{"formula": "stack of pseudomorphic Ge on Si0.25Ge0.75(001)", "case": "interface #1", "xc": "TASK", "remark": "the same calculation in HSE06 missed its lab check", "valence band offset (VBM of Ge less that of Si0.25Ge0.75) [eV]": 0.23}
{"formula": "solid Ga(PMe3)H3", "case": "molecular crystal, sp. gr. P21/m, Z(primitive) = 2", "xc": "r2SCAN+rVV10//rev-vdW-DF2", "remark": "the same calculation in rev-vdW-DF2 missed its lab check on differences between like compounds", "sublimation energy excluding zero-point and thermal contributions [kJ mol⁻¹]": 82.3, "molar enthalpy of sublimation at T = 298 K [kJ mol⁻¹]": 76.8}
{"formula": "isolated neutral Li–Cl diatomic system", "case": "collision: head-on, energy: CM frame, electronic state: lowest found", "xc": "scalar-relativistic Hartree-Fock", "remark": "not checked against measurements", "classical turning point at 1000 eV [Å]": 0.2304, "classical turning point at 3000 eV [Å]": 0.1201}
{"formula": "(NH2 + H)/GaN(10-10) at full coverage (one NH2 atop each surface Ga, one H atop each surface N)", "case": "band of the symmetric N-H stretch of weakly hydrogen-bonded NH2 bonded to Ga (6 modes per cell), slab model with a cell area of 1.0 nm²", "xc": "rev-vdW-DF2", "remark": "not checked against measurements", "out-of-plane IR intensity per cell [km/mol]": 0.0}
{"formula": "gaseous W(NH2)2", "case": "name: diamidotungsten", "xc": "CCSD(T)//ωB97X-D3(BJ)", "remark": "not checked against measurements; a ground state's spin is unsure", "ionization energy without geometry relaxation [eV]": 7.45, "IP_ad [eV]": 6.54, "vertical electron affinity EA_v [eV]": 0.73, "adiabatic electron affinity [eV]": 0.84}
{"formula": "tetragonal (P42/nmc) Hf0.5Zr0.5O2 with La on 6.25% of the cation sites, Ga on 6.25% of the cation sites and compensating vacancies on 3.12% of the O sites", "case": "stress-free, one quasi-random Hf14Zr14La2Ga2O62 cell", "xc": "hybrid DFT (HSE06)", "remark": "not checked against measurements; the tetragonal cell is distorted, and is tetragonal only on average", "calculated energy gap (counting any defect levels) [eV]": 5.60}
{"formula": "AuGa2", "sg": "Fm-3m", "case": "r2SCAN structure", "xc": "PBEsol + Boltzmann transport with a constant mean free path", "remark": "the same calculation in r2SCAN missed its lab check", "Hall carrier density at 295 K from the absolute value of the average Hall coefficient [×10²² cm⁻³]": 46.7, "Hall mobility at 295 K divided by the mean free path in nm [cm² V⁻¹ s⁻¹]": 0.130}
{"formula": "substitutional S on Ti sites at the (011) twin boundary of C54-TiSi2", "case": "most stable site, one solute atom per 1.13 nm², with a the shortest axis and c the longest", "xc": "DFT (r2SCAN)", "nearest Si neighbour distance from the S solute [Å]": 2.26, "nearest Ti neighbour distance from the S solute [Å]": 2.67, "Bader charge of the S solute [e]": -1.18, "Voronoi volume VV of solute S [Å³]": 16.3}
{"formula": "reaction Ru(CH3)Cp(CO)2* → Ru(CH3)(CO)2* + (Cp)* on Ru(0001)", "xc": "optB88-vdW//rev-vdW-DF2", "remark": "this method puts whole depositions too far uphill", "ΔrE for separately adsorbed species [eV]": -0.91}
{"formula": "the gas-phase ion-pair formation e⁻ + PtCl2(CO)2 → PtCl(CO)2⁺ + Cl⁻ + e⁻", "xc": "ωB97M-V//ωB97X-D3(BJ)", "remark": "not checked against measurements", "thermochemical onset at 0 K [eV]": 8.16}
{"formula": "V_O defect decorated with H and F in the vicinity of the a-SiO2-on-a-InGaZnO4 interface (structural model 2)", "case": "in the amorphous InGaZnO4, 6.6 Å away from interface 1", "xc": "DFT (r2SCAN)", "remark": "one site in one model; not checked against measurements", "binding energy (positive if bound) relative to a free H atom and a free F atom (charge 0 before and after) [eV]": 7.78, "binding energy (positive if bound) relative to a free H atom and a free F atom (Fermi level at the CBM of amorphous InGaZnO4) [eV]": 8.62}
{"formula": "a-InGaZnO4", "case": "In atom (bonded to 5 O; 1.82 Å from the defect) at an O vacancy (charge 0; the missing O was bonded to 3 In; nearest metals In at 1.7 Å, In at 1.8 Å, In at 2.1 Å, Zn at 3.1 Å and In at 3.2 Å)", "xc": "LAK on r2SCAN geometries", "remark": "such values missed their lab check, which had only other elements; a learned potential made the glass", "¹¹⁵In NQCC (C_Q) [MHz]": -133}
{"formula": "the aqueous cleavage of the Si-O bond of Si(OSi(OH)3)2F-OSi(OH)3 (a cluster model of SiO2) by F⁻", "case": "3 further explicit waters, etchant at 1 mol/L, associative path", "xc": "PBE0-D3(BJ)/SMD//B3LYP-D4", "remark": "this method missed its lab check; in ωB97M-V/SMD it lies below a neighboring minimum, so is no barrier from that side", "G_rel of the 1st TS (forming Si–F bond, 25 °C, zero at separated reactants) [kJ mol⁻¹]": 20.6}
{"formula": "gaseous CoCp(C2H4)", "case": "name: (cyclopentadienyl)(ethylene)cobalt", "xc": "binary-encounter-Bethe (BEB) theory on Hartree-Fock orbitals with an ωB97M-V threshold", "remark": "not checked against measurements; Hartree-Fock's electronic state may differ from DFT's", "electron-impact ionization rate constant (Maxwellian EEDF, Te = 2 eV) [m³/s]": 9.2e-16, "electron-impact ionization rate constant (Maxwellian EEDF, Te = 3 eV) [m³/s]": 5.5e-15, "electron-impact ionization rate constant (Maxwellian EEDF, Te = 5 eV) [m³/s]": 2.9e-14, "electron-impact ionization rate constant (Maxwellian EEDF, Te = 10 eV) [m³/s]": 1.3e-13}
{"formula": "zinc-blende GaN doped with 12.5% Mg on the cation sublattice and compensated by 4.17% vacancies on the N sublattice", "case": "zero external stress, random alloy modelled by one Ga42Mg6N46 SQS", "xc": "DFT (LDA)", "remark": "not checked against measurements", "energy above the wurtzite phase [meV per formula unit]": 28.2}
{"formula": "an extra Ag atom in amorphous Ru50Ta50", "case": "relaxed from the largest voids, mean over sites", "xc": "DFT (r2SCAN)", "remark": "not checked against measurements; a learned potential made the glass", "insertion energy relative to bulk Ag [eV]": 1.57}